First-principles data

When YbRuGe (ytterbium ruthenium germanide) (P4/nmm) is calculated with DFT-r2SCAN, the magnetic moment on the ytterbium atom is 0.21 μB.

We ran r2SCAN+rVV10 shifted to the HSE06 gap on C$_{16}$H$_{22}$Br$_2$N$_2$ (P$\bar{1}$) and found that its refractive index at 589 nm in a direction 41° from the b axis is 1.68, its 589 nm refractive index along an indicatrix axis inclined at 22° to a is 1.90 and its RI at 589 nm (45° from the c axis) is 1.91.

When Ni$_2$IrSb (nickel iridium antimonide) (P4/mmm) is calculated with DFT-r2SCAN, the calculated energy gap including spin-orbit interaction is 0.00 eV.

We ran DFT-r2SCAN on Sr$_2$AcPaO$_6$ (strontium actinium protactinium oxide) (P2$_1$/c) and found that its strontium electric field gradient (V$_{zz}$) is -7.09 ×10²¹ V/m², its Sr quadrupolar asymmetry parameter η$_Q$ is 0.61, its Sr quadrupolar coupling magnitude is 52.3 MHz, its highest nuclear quadrupole resonance frequency of strontium is 8.45 MHz, its actinium electric field gradient (V$_{zz}$) is 21.1 ×10²¹ V/m² and its Ac quadrupolar asymmetry parameter η$_Q$ is 0.79.

When kappa-Hf$_9$Mo$_4$P is calculated with DFT-r2SCAN, the DOS(E$_F$) is 0.57 per eV per atom.

When FePd intermetallic (P4/nmm) is calculated with DFT-r2SCAN, the magnetic moment on the iron atom is 3.19 μB and the magnetic moment on the palladium atom is 0.31 μB. In the lab, FePd (CuAu (L1_0) type, ordered, P4/mmm) shows an ordered moment of 2.9 μB (for Fe, extrapolated to 0 K, neutron diffraction and magnetization). In the lab, FePd (CuAuI type, P4/mmm) shows an ordered moment of 0.35 μB (for Pd).

When RbNiUTe$_3$ (rubidium nickel uranium telluride) (P2$_1$/m) is calculated with r2SCAN+rVV10, the Ni quadrupolar coupling magnitude is 26.0 MHz and the highest nuclear quadrupole resonance frequency of nickel is 14.4 MHz.

When InSbTe$_3$ (P2$_1$/m) is calculated with r2SCAN+rVV10, the electron occupation of the 5s subshell per indium atom is 1.2, the occupied In 5s band centre relative to E$_F$ is -5.89 eV, the electron occupation of the 5p subshell per indium atom is 1.8, the electron occupation of the 5s subshell per antimony atom is 1.9, the occupied Sb 5s band centre relative to E$_F$ is -8.95 eV and the electron occupation of the 5p subshell per antimony atom is 2.7.

We ran DFT-r2SCAN on spinel Na$_2$WO$_4$ and found that its r2SCAN band gap without spin-orbit coupling is 5.71 eV.

We ran DFT-HSE06 on CaGa2O4 (Ama2) and found that its calculated direct band gap is 4.36 eV and its calculated energy gap including spin-orbit interaction is 4.37 eV.

When Na3ReBr8 (C222) is calculated with r2SCAN+rVV10, the calculated energy gap including spin-orbit interaction is 0.00 eV.

When CeTa$_2$VO$_8$ (cerium tantalum vanadium oxide) (C2/m) is calculated with r2SCAN+U, the magnetic moment on the cerium atom is 0.82 μB and the magnetic moment on the vanadium atom is 1.61 μB.